Within harmonic transition-state theory on optB88-vdW//rev-vdW-DF2, the reaction CuCl* + Al* → AlCl* + Cu* on Al-terminated θ-CuAl2(001) (remark: the same calculation in rev-vdW-DF2 missed its lab check on barriers; the surface itself rearranges; the saddle is only one stage's, and another may be higher; DFT didn't follow the whole path) is found to have a log10 of the site-normalized backward rate constant in s⁻¹ at unit coverages, 300 °C of 10.1. Within RPBE//rev-vdW-DF2, Si* on Si-terminated Mo₅Si₃(110) (slab area 1.01 × 10⁻¹⁴ cm² per cell) (remark: not checked against measurements) is found to have an E_form per adsorbate (mean, 17.9 nm⁻², reference states SiH₄(g), H₂(g)) of 0.15 eV. Within harmonic transition-state theory on optB88-vdW//rev-vdW-DF2, dissociation of adsorbed SiI₂OC(CH₃)(CHC(CH₃)(O)) into adsorbed SiIOC(CH₃)(CHC(CH₃)(O)) and an adsorbed I atom on the Si-terminated (111) surface of NiSi₂ (remark: the same calculation in rev-vdW-DF2 missed its lab check on barriers) is found to have a log10 of the forward rate constant in s⁻¹ at 200 °C of 7.0, a log10 of the forward rate constant in s⁻¹ at 300 °C of 8.0, a log10 of the forward rate constant in s⁻¹ at 400 °C of 8.7 and a log10 of the site-normalized backward rate constant in s⁻¹ at unit coverages, 300 °C of 6.0. hcp Ru asymmetric 64° GB (8 -9 1 12)/(3 2 -5 -18) with interstitial C (site no. 101 of 106 in order of increasing energy from a machine-learning potential, 0.8 solutes per nm²) was studied in LAK + Landauer transport (remark: the same calculation in r2SCAN missed its lab check on pure metals' clean boundaries), where its solute contribution to the specific grain boundary resistance equals 0.062 fΩ m², its Sharvin-corrected specific resistance equals 0.760 fΩ m², its ⟨R⟩ for electrons impinging from the (8 -9 1 12) grain equals 55.9 %, its ⟨R⟩ for electrons impinging from the (3 2 -5 -18) grain equals 57.8 % and its G/A (Landauer) equals 0.7476 ×10¹⁵ S/m².